First-principles data

monoclinic SnTaSe4 (space group P2/m) by rVV10 (remark: doubtful: the cell's symmetry or starting geometry may have kept it from a lower structure) -> density of states within about 0.2 eV of the Fermi level 0.426 states/eV per atom